Calculated properties

formula, case, method, O-Cr-O angle [degrees]
gaseous CrO2HEt, name: ethylhydridodioxochromium, ωB97X-D3(BJ), 116